Q: What does DFT-PBEsol give for the band of the Hf-O stretch of OH bonded to Hf (mixed with the bend of OH bonded to Hf; the 2nd highest in wavenumber of 3 such; one mode per cell) at the reacting site before the step Hf-O-H* + ZnEt2 → Hf-O-ZnEt* + C2H6 (earlier: HfCl4 binds at O-H and loses Cl as HCl, then H2O replaces the grafted group's Cl with OH, releasing HCl (three times)) on α-cristobalite SiO2(101) slab bearing 4.9 single silanols (≡Si-OH) per square nanometer of surface (1.6 nm² cell) (remark: not checked against measurements; less sure, as it couples to atoms that were held)?
A: The IIR per cell (E ⊥ surface) is 1.8 km/mol.

Task: estimate the rev-vdW-DF2 result for the band of the antisymmetric N-H stretch of weakly hydrogen-bonded NH2 bonded to Si (2 modes per cell) at the reacting site after the step N-H* + Mo(NtBu)2(NMe2)2 → N-Mo(NtBu)2(NMe2)* + HNMe2 on β-phase Si3N4 (0001) surface with areal densities of 6.0 NH2/nm² and 6.0 NH/nm² (1.5 nm² cell) (remark: not checked against measurements; the product may have lower forms).
Answer: IIR per cell (E ⊥ surface) 19 km/mol